* gas-phase reaction Ir(iPr-amd)3 + H2O → Ir(OH)(iPr-amd)2 + HiPr-amd, iPr-amd: N,N'-diisopropylacetamidinato: PBE0-D3(BJ) magnitude of the transition state's imaginary frequency 134 cm-1, O-H distance in the transition state (breaking bond) 0.992 Å, Ir-N distance in the transition state (breaking bond) 2.859 Å, N-H distance in the transition state (forming bond) 1.744 Å, Ir-O distance in the transition state (forming bond) 3.029 Å
* gas-phase reaction SiH2I2 → SiI2 + H2: PBE0-D3(BJ) magnitude of the transition state's imaginary frequency 1336 cm-1, shortest Si-H distance in the transition state (breaking bond) 1.513 Å, longest Si-H distance in the transition state (breaking bond) 1.658 Å, H-H distance in the transition state (forming bond) 1.203 Å
* the gas-phase reaction SeH(NEt2) → SeH(NHEt) + C2H4: PBE0-D3(BJ) magnitude of the transition state's imaginary frequency 1280 cm-1, C-H distance in the transition state (breaking bond) 1.683 Å, N-C distance in the transition state (breaking bond) 1.543 Å, N-H distance in the transition state (forming bond) 1.156 Å
* gas-phase reaction SbEt3 + HF → SbEt2F + C2H6: PBE0-D3(BJ) magnitude of the transition state's imaginary frequency 1011 cm-1, F-H distance in the transition state (breaking bond) 1.275 Å, Sb-C distance in the transition state (breaking bond) 2.518 Å, C-H distance in the transition state (forming bond) 1.293 Å, Sb-F distance in the transition state (forming bond) 2.342 Å